{"formula": "F2HNO3Xe", "sg": "Pnma, No. 62", "xc": "PBEsol with ACBN0's U's", "site-averaged ACBN0 Hubbard correction U for the p manifold of the anion with the highest electronegativity [eV]": 5.1}